formula	space group	system	method	remark	result
trigonal NbS	P-3m1	Cd replacing Nb, 1 in 18	r²SCAN	-	unit-cell edge length a 3.337 angstrom; cell parameter along the c axis 6.628 angstrom; average distance from the dopant site to its 6 nearest neighbors 2.628 angstrom; ΔV/V (per-atom volumes) 2.369 %
Ba3Mg2Al7	C2/m	Cd substituting for Mg, 1 in 6	MACE-MPA-0 (machine-learned potential)	-	ΔE_sub 0.00 eV
hexagonal Ta2IrGa3	P63/mmc	neutral missing Ir atom, 36-atom cell, from the pure elements	HSE	doubtful: it includes the strain energy of another functional's geometry	formation energy E_f 2.01 eV
tetragonal HoAu2Si2	I4/mmm	(100) face, 8.5 Å film	GGA-PBEsol	-	net spin moment 0.71 μ_B/atom
SbBrCl3	P1	S substituting for Br (site 1 of 2), 1 in 6	r²SCAN	-	calculated maximum gap around the Fermi energy 1.952 eV; calculated E_gap (HOMO-LUMO) 1.151 eV
hexagonal MoNi3	P63/mmc	neutral missing Mo atom, 24-atom cell, Ni-rich	PET-OMat-S (machine-learned potential)	-	formation energy E_f 0.64 eV
hexagonal VAu3	P63/mmc	-	CHGNet 0.3.0 (machine-learned potential)	not the ground state	average volume per atom 17.1 Å³/atom
tetragonal HfRu2FeC	P4/mmm	-	vdW-DF-cx	-	mean density of states in a window of roughly ±0.4 eV centred on E_F 0.524 states/eV per atom
cubic Ba2TiNbO6	Fm-3m	Pb replacing Ti, 1 in 4	GGA-PBEsol	-	ΔE_sub 7.11 eV
tetragonal CaPbTi2O6	P4mm	-	BLYP	-	calculated maximum gap around the Fermi energy 2.034 eV; calculated E_gap (HOMO-LUMO) 2.034 eV
CaNi2P4	Fddd	(100) surface, 5.1 Å film	GGA-PBEsol	-	γ_surf 0.93 J/m^2
monoclinic Ga6PAs2Sb3	Cm	neutral P antisite on the Ga site (next to 2 As and 2 Sb), 36-atom cell, from the pure elements	PET-OMat-S (machine-learned potential)	-	formation energy E_f 1.82 eV